First-principles data

At the r²SCAN with the coupling to phonons level, Ti3Al (P63/mmc) shows an electronic specific heat coefficient γ calculated with r2SCAN of 5.58 mJ/(mol K²). At the r²SCAN with the coupling to phonons level, Ba₄Nb₄O₁₁ (P4/mmm, No. 123) shows an electronic specific heat coefficient γ calculated with r2SCAN of 12.03 mJ/(mol K²). At the r²SCAN with the coupling to phonons level, TaGe (P2₁3, No. 198) shows an electronic specific heat coefficient γ calculated with r2SCAN of 1.87 mJ/(mol K²).